First-principles data

a single Au adatom on Cu(100) under 1.5% of biaxial compression
functional: r2SCAN+rVV10
shortest distance to an Cu atom at the transition state of the lowest-barrier hop: 2.44 Å
hTS of the easiest hop (zero at the clean surface's outermost atom): 2.05 Å
Bader charge at the transition state of the lowest-barrier hop: -0.36 e
magnitude of the adatom's Hirshfeld spin moment at the transition state of the lowest-barrier hop: 0.00 μ_B